## AlN(10-10), with one OH on each top Al and one H on each top N, after replacing 1.1 OH per nm² by Cl, surface unit cell of 0.93 nm²
r²SCAN+rVV10 results
remark: the starting surface has a lower form
⟨q_Bader⟩ before modification, surface Al sites taking up 1 added Cl: 2.52 e
mean net atomic charge (Bader) after modification, surface Al with 1 added Cl neighbours: 2.50 e
mean d(Al–N) of intact back bonds, pre-modification, surface Al receiving 1 added Cl: 1.893 Å
final mean length of surviving Al–N back bonds at surface Al coordinated by 1 added Cl: 1.882 Å

## Si(100)-(2×1), with one H on each dimer atom, after replacing 6.8 H per nm² by Br, 1.18 nm² cell
r²SCAN+rVV10 results
⟨q_Bader⟩ before modification, surface Si sites taking up 1 added Br: 0.68 e
mean net atomic charge (Bader) after modification, surface Si with 1 added Br neighbours: 0.64 e
average initial length of the Si–Si back bonds left unbroken by the modification, for surface Si atoms that bond to 1 added Br: 2.373 Å
mean bond distance from surface Si carrying 1 added Br to its back-bonded Si neighbors, intact bonds, after modification: 2.374 Å

## rearranged F-bearing amorphous Al2O3 surface at an adsorbed HF coverage of 5.4 nm⁻², surface unit cell of 1.11 nm²
r²SCAN+rVV10 results
remark: a rebuilt layer, which a real surface needn't reach; one patch of a glass that a learned potential made
⟨q_Bader⟩ before modification, surface Al sites taking up 1 added F: 2.59 e
mean net atomic charge (Bader) after modification, surface Al with 1 added F neighbours: 2.61 e
initial average length of the back bonds to fluorine and oxygen left intact by the modification, for surface aluminum that binds 1 of the introduced fluorine atoms: 1.807 Å
mean interatomic distance along the retained back-bonds between surface Al bound to 1 newly introduced F and its F and O neighbours, following modification: 1.850 Å

## anatase TiO2(101) with 1.7 HBr per nm² adsorbed on the clean surface, surface unit cell of 1.16 nm²
r²SCAN+rVV10 results
⟨q_Bader⟩ before modification, surface Ti sites taking up 1 added Br: 2.30 e
mean net atomic charge (Bader) after modification, surface Ti with 1 added Br neighbours: 2.31 e
mean d(Ti–O) of intact back bonds, pre-modification, surface Ti receiving 1 added Br: 1.912 Å
final mean length of surviving Ti–O back bonds at surface Ti coordinated by 1 added Br: 1.967 Å